polar orthorhombic ZrO₂ doped with 6.25% Sc (cation-site basis) with both compensating (1.56%) and uncompensated (3.12%) vacancies on the O sites, stress-free, one quasi-random Zr30Sc2O61 cell, uniform polarization reversal with the polar and spacer layers swapping roles by r²SCAN+rVV10 (remark: not checked against measurements; a structure wasn't relaxed in its final electronic state) -> E_reversed − E_initial (dopants fixed in place) 18.7 meV per formula unit
polar Pca2₁ phase of HfO₂ with 6.25 cat.% Nd and compensating vacancies on 1.56% of O sites, (111) film at 0% biaxial strain, one quasi-random Hf30Nd2O63 cell, uniform polarization reversal with oxygen crossing the cation planes, through Pbcm by LDA (remark: not checked against measurements) -> switching barrier Eb 153.3 meV per formula unit, E_reversed − E_initial (dopants fixed in place) 4.2 meV per formula unit, spontaneous polarisation along c, taken as half the switched charge 66.3 μC cm⁻²
one carbon atom introduced into the amorphous W₂N structure, mean over cells, without zero-point energy by RPBE on rescaled r²SCAN geometries (remark: not checked against measurements; the glass itself settled at a site, which makes this unsure; a most stable site has a host atom moved to another place, and a lower one may have been missed; a learned potential made the glass) -> Es at the most stable site per atom (diamond reference) -0.93 eV
dissociation of surface-bound SiI₂OCH(CH₂N(CH₃)₂)(CH₃) into surface-bound SiIOCH(CH₂N(CH₃)₂)(CH₃) and I on Ni/Si-terminated NiSi(010) (axes b < a < c) by optB88-vdW//rev-vdW-DF2 (remark: not checked against measurements; the surface itself rearranges) -> energy change of the surface reaction, each species adsorbed on its own -0.55 eV
a-In-Ga-O (cation ratio In:Ga = 1:5), Ga atom (bonded to 4 O; 1.56 Å from the defect) at an O vacancy (charge +2; the missing O was bonded to 3 Ga; nearest metals Ga at 1.6 Å, Ga at 2.0 Å, Ga at 2.1 Å, In at 2.9 Å and Ga at 3.6 Å) by r²SCAN (remark: such values missed their lab check; a learned potential made the glass) -> ⁷¹Ga QCC (C_Q) -12.5 MHz, quadrupolar asymmetry parameter ηQ 0.75
Int2 (Si(OSiH₃)F₂-OSiH₃ + H₃PO₄, Si–O cleavage, SiO₂ cluster model, aq.), 4 further explicit waters, etchant at 1 mol/L, associative path; at this point: adduct by B3LYP-D4/C-PCM -> Si–O distance to the leaving group 1.864 Å
cubic ruthenium aluminide (Pm-3m), Zr randomly substituted for Al, 11.8 per 100 lattice sites, or 24% of the Al sites by GGA-PBEsol -> mass per unit volume 8.43 g/cm3, ΔV/V0 vs. the defect-free crystal with equal site count (uncertainty ≥ 0.5 percentage points) 6.9 %
dissociation of adsorbed CH into C and H adatoms on Ir(111) with 3.9 preadsorbed N atoms per nm², 1.03 nm² cell by harmonic transition-state theory on optB88-vdW//rev-vdW-DF2 (remark: the same calculation in rev-vdW-DF2 missed its lab check on clean surfaces' barriers) -> log10 of the rate constant of the forward reaction in s⁻¹ at 200 °C 0.2, log10 of the rate constant of the forward reaction in s⁻¹ at 300 °C 2.5, log10 of the rate constant of the forward reaction in s⁻¹ at 400 °C 4.1, 300 °C reverse rate constant per site at unit coverages, log10(k/s⁻¹) 8.3
4H-silicon carbide, O interstitial next to Si on the C site, 4H polytype, charge +1, spin 1/2, on the quasi-cubic site of C, about C1 symmetry, nucleus: C with 4 Si at 1.86 to 1.90 Å, 3.08 Å from the atom with the most spin, mean of 2 alike by r²SCAN on HSE06 geometries (remark: this charge is never the stable one; in a test radical the isotropic part was over 25% off the all-electron value) -> ¹³C isotropic hyperfine parameter a_iso 14.7 MHz, dipolar ¹³C hyperfine coupling constant T (A∥ = a_iso + 2T) 2.98 MHz
amorphous In-Zn oxide (In:Zn = 1:2), In atom (bonded to 4 O and 1 H; to 5 O without the defect; 1.95 Å from the defect) at an O vacancy holding two H (charge +2; as one H on metal and a hydroxyl; the missing O was bonded to 2 In and 2 Zn; nearest metals Zn at 1.9 Å, In at 2.4 Å, Zn at 2.7 Å, In at 2.7 Å and Zn at 3.1 Å) by r²SCAN (remark: not checked against measurements; a learned potential made the glass; without the cell's charged background, about 0.2 eV higher per unit of positive charge; with the core hole its sign may differ) -> initial-state In 1s core-level binding energy shift relative to the In average in the defect-free film 0.26 eV, initial-state In 1s core-level binding energy shift relative to the same atom in the defect-free structure 0.38 eV
parallel bilayer of H-WTe2 on ZrS2 in AbC BcB stacking, sites lettered from the bottom, anions in capitals, strained to a common lattice by HSE06 on r²SCAN+rVV10 geometries (remark: not checked against measurements; rough, as the gap is nearly or fully closed) -> calculated band gap Eg 0.01 eV
gaseous RuH2F2, name: difluorodihydridoruthenium by binary-encounter-Bethe (BEB) theory on G0W0 levels//ωB97X-D3(BJ) (remark: not checked against measurements) -> electron-impact total ionization cross section (TICS) at 12 eV 0.0849 Å², electron-impact total ionization cross section (TICS) at 15 eV 0.607 Å², electron-impact total ionization cross section (TICS) at 20 eV 2.39 Å², electron-impact total ionization cross section (TICS) at 30 eV 5.02 Å², electron-impact total ionization cross section (TICS) at 50 eV 7.40 Å², electron-impact total ionization cross section (TICS) at 70 eV 8.25 Å²
Mo_6/IrO₂(110) (clean surface), lowest flat-lying form by r²SCAN+rVV10 (remark: may include a change of the surface itself; the thin slab distorts) -> closest Mo···Mo contact within the cluster 2.36 Å, distance to the nearest surface O atom 1.96 Å, Σq_Bader over the cluster atoms 4.96 e, net spin magnetization of the cluster by Hirshfeld partitioning 0.2 Bohr magnetons, cluster–support adhesion energy, E_adh (gas-phase cluster fixed in the adsorbed geometry as reference, positive for binding) 21.64 eV
interstitial H in non-crystalline In-Ge oxide of metal ratio In:Ge = 5:1, Fermi level at the conduction band minimum, against ½H2 by HISS (remark: a learned potential made the glass; the activation energy is too high, to judge by measurements on In-Ga-Zn oxides) -> SD over samples of E_f,min + Em,LR, q = +1 0.14 eV
substitutional B on an Si site at the coincidence interface between tetragonal MoSi₂(110) and Ru(0001), one solute atom per 1.24 nm², matched at 7:19 surface cells, rotated by 4.2°, Ru strained by 1.6% and 1.3% by RPBE (remark: the same calculation in r2SCAN missed its lab check; an idealized interface, with no sites tried inside the Ru; the conductor would break within itself first) -> solute-induced change in the work of separation per solute atom in the Rice-Wang model, solute on the Ru side after fracture (negative = embrittling) -0.02 eV
C on O's site with added H near the interface of amorphous HfO2 on amorphous InGaZnO4, 1.0 Å into the amorphous InGaZnO4 from interface 2 by HSE (remark: one site in one model; this method missed its lab check) -> isotropic C-13 hyperfine coupling of the atom with the largest spin density, charge state +2 60.6 MHz
gaseous Ir(EtCp)(C2H4), name: (ethylcyclopentadienyl)(ethylene)iridium by G0W0@ωB97X-D3(BJ)//ωB97X-D3(BJ) (remark: not checked against measurements) -> binding energy of occupied level 13, counted from the highest, with levels of like energy grouped 14.6 eV, binding energy of occupied level 14, counted from the highest, with levels of like energy grouped 15.0 eV, binding energy of occupied level 15, counted from the highest, with levels of like energy grouped 15.6 eV, binding energy of occupied level 16, counted from the highest, with levels of like energy grouped 17.1 eV, binding energy of occupied level 17, counted from the highest, with levels of like energy grouped 18.0 eV, binding energy of occupied level 18, counted from the highest, with levels of like energy grouped 18.3 eV
Pt(111)/wz-Al₀.₆₇Sc₀.₃₃N(0001)/Pt(111) heterostructure under short-circuit conditions, 8 cation planes thick, ordered alloy with zigzag chains of the rarer cation, fcc Pt strained to fit the film, single domain, with 1/3 O added for each outermost cation at its top interface by PBEsol on r²SCAN+rVV10 geometries (remark: not checked against measurements; an interface reacted; such voltages were far off in lab checks, mostly with the wrong sign) -> built-in potential difference at zero D field (electron SBH, top minus bottom) -0.64 V
ligand-exchange pathway from Pt(CH₂CHCH₂)₂ + BH₃ to PtH(CH₂CHCH₂) + BH₂CH₂CHCH₂ in the gas phase by PW6B95-D3(BJ)//ωB97X-D3(BJ) (remark: not checked against measurements) -> ΔrH(298 K) 81.4 kJ mol⁻¹
β-Si3N4(0001) with 6.0 NH2 and 6.0 NH per nm², etch step (*N)2SiF2 + HF(g) + HF(g) → (*N)SiF3 + *NH + HF(g) (HF breaking the Si-N back bond, with a second HF as the proton's relay; once the site has reacted with 1 HF; the site also has a dative bond to *NH2), 1.50 nm² cell by r²SCAN+rVV10 (remark: a proton is already shared or passed in the adsorbed state) -> zero-point energy correction to the co-adsorption energy of the reactant pair before reaction 0.17 eV
silicon substituted on the hafnium site at the 180° domain wall on (010) in ferroelectric Pca2_1 HfO₂, with the tetragonal pattern kept and the polar layers in register, at -2% biaxial strain across the polar axis, charge 0, defect at (0, 0, 0) of the non-polar parent's cell, one defect per 52 Å² of wall, wall moving with oxygen staying in its cation tetrahedron by HSE06 on r²SCAN+rVV10 geometries (remark: not checked against measurements) -> intrinsic domain-wall motion barrier (no defect) for the same wall area 0.136 eV
cubic tantalum (Im-3m), Ta-site S impurity at the screw dislocation (b = 1/2⟨111⟩), Burgers vector 1/2⟨111⟩, line along ⟨111⟩, one defect per 8.5 Å of line by GGA-PBEsol (remark: the same calculation in r2SCAN missed its lab check) -> binding energy to the dislocation (positive = attractive) 0.99 eV
β phase of the clean GaAs(001)-c(4×4) surface, reaction H2Se(g) → SeH* + H* (dissociative adsorption) at the two atoms of one dimer (bare As and bare As), the dimer is the middle one of its block, 1.28 nm² cell by r²SCAN+rVV10 (remark: not checked against measurements) -> E_ads before reaction (negative = bound) -0.24 eV, E_rxn (product vs. separated reactants) 0.60 eV
beta-gallium(III) oxide (C2/m), Ga-site Ge next to Ga-site Be, charge +1, spin 1/2, on the Ga site with 4 O at a mean 1.84 Å and the Ga site with 4 O at a mean 1.84 Å, about C1 symmetry, nucleus: Ga with 6 O at 1.94 to 2.09 Å, 4.17 Å from the atom with the most spin by HSE -> nuclear quadrupole coupling constant (NQCC) of gallium-69 9.44 MHz, electric field gradient asymmetry parameter 0.62, site spin magnetisation (Voronoi-cell integration) 0.000 electrons